DFT results

Formula	Method	Result
CCHCHC(O)CHC on Rh(111)	rev-vdW-DF2	shortest bond from adsorbate C to surface Rh 1.90 Å; shortest bond from adsorbate O to surface Rh 2.16 Å; longest C-C bond length within the adsorbate 1.50 Å; C-O bond length within the adsorbate 1.28 Å
CH₂CCHCCH₂ adsorbed on the Al/Rh-terminated RhAl(110) surface	rev-vdW-DF2	shortest bond from adsorbate C to surface Rh 2.20 Å; shortest bond from adsorbate C to surface Al 2.00 Å; C-C bond length within the adsorbate 1.44 Å
CH₃NCH adsorbed on Si-terminated MnP-type RhSi(011) (axes b < a < c)	rev-vdW-DF2	shortest bond from adsorbate C to surface Rh 2.01 Å; shortest bond from adsorbate N to surface Si 1.85 Å; C-H bond length within the adsorbate 1.10 Å; longest C-N bond length within the adsorbate 1.46 Å